DFT-LDA predicts that wurtzite AlN with Zn on 8.33% of the cation sites and Ti on 8.33% of the cation sites ((0001) film at -2% biaxial strain, one quasi-random Al40Zn4Ti4N48 cell) (remark: the same calculation in r2SCAN+rVV10 missed its lab check) has an optical permittivity perpendicular to c of 5.01 and an optical permittivity along c of 5.51.
DFT-LDA predicts that wurtzite AlN containing 16.7 at.% boron relative to total cations ((0001) film at -3% biaxial strain, one quasi-random Al40B8N48 cell) (remark: the same calculation in r2SCAN+rVV10 missed its lab check) has an optical permittivity perpendicular to c of 4.53 and an optical permittivity along c of 4.86.
HSE06 hybrid DFT predicts that wurtzite AlN containing 16.7 at.% scandium relative to total cations (stress-free, one quasi-random Al40Sc8N48 cell) (remark: the same calculation in r2SCAN+rVV10 missed its lab check) has an optical permittivity perpendicular to c of 4.44 and an optical permittivity along c of 4.64.
r2SCAN meta-GGA gives wurtzite Al₀.₆₇Sc₀.₃₃N containing 16.7 at.% gallium relative to total cations ((0001) film at -1% biaxial strain, one quasi-random Al24Sc16Ga8N48 cell) (remark: the same calculation in r2SCAN+rVV10 missed its lab check) an optical permittivity perpendicular to c of 5.12 and an optical permittivity along c of 5.34.
HSE06 hybrid DFT gives wurtzite GaN containing 4.17 at.% indium relative to total cations (stress-free, one quasi-random Ga46In2N48 cell) (remark: the same calculation in r2SCAN+rVV10 missed its lab check) an optical permittivity perpendicular to c of 5.14 and an optical permittivity along c of 5.29.
DFT-LDA gives wurtzite AlN alloyed with Ca and Ti at 16.7% and 16.7% of the cation sites, respectively (stress-free, one quasi-random Al32Ca8Ti8N48 cell) (remark: the same calculation in r2SCAN+rVV10 missed its lab check) an optical permittivity perpendicular to c of 5.62 and an optical permittivity along c of 5.86.
HSE06 hybrid DFT gives magnesium-doped wurtzite ZnO (50% of cation sites) with dopants filling consecutive basal planes in turn (stress-free, Zn24Mg24O48 cell) (remark: the same calculation in r2SCAN+rVV10 missed its lab check) an optical permittivity perpendicular to c of 3.20 and an optical permittivity along c of 3.19.
DFT-LDA predicts that wurtzite ZnO containing 33.3 at.% magnesium relative to total cations ((0001) film at 0% biaxial strain, one quasi-random Zn32Mg16O48 cell) (remark: the same calculation in r2SCAN+rVV10 missed its lab check) has an optical permittivity perpendicular to c of 4.00 and an optical permittivity along c of 4.09.
r2SCAN meta-GGA predicts that wurtzite AlN containing 8.33 at.% boron relative to total cations ((0001) film at +3% biaxial strain, one quasi-random Al44B4N48 cell) (remark: the same calculation in r2SCAN+rVV10 missed its lab check) has an optical permittivity perpendicular to c of 4.35 and an optical permittivity along c of 4.46.
HSE06 hybrid DFT predicts that wurtzite Al0.75Sc0.25N with In on 8.33% of the cation sites (stress-free, one quasi-random Al32Sc12In4N48 cell) (remark: the same calculation in r2SCAN+rVV10 missed its lab check) has an optical permittivity perpendicular to c of 4.75 and an optical permittivity along c of 4.95.
DFT (PBEsol) gives wurtzite AlN containing 16.7 at.% gadolinium relative to total cations (stress-free, one quasi-random Al40Gd8N48 cell) (remark: the same calculation in r2SCAN+rVV10 missed its lab check) an optical permittivity perpendicular to c of 5.29 and an optical permittivity along c of 5.44.
DFT-LDA gives wurtzite AlN with 8.33% of the anions replaced by P (stress-free, Al48P4N44 cell) (remark: the same calculation in r2SCAN+rVV10 missed its lab check) an optical permittivity perpendicular to c of 4.93 and an optical permittivity along c of 5.29.